First-principles data

r2SCAN meta-GGA run on CuPd3 (Pmm2, no. 25) finished: minimum optical phonon frequency ω_min at the Γ point (imaginary modes negative) = 75.18 cm⁻¹
SevenNet-0 (machine-learned potential) run on IrPt2 (P-3m1) finished: minimum optical phonon frequency ω_min at the Γ point (imaginary modes negative) = 48.46 cm⁻¹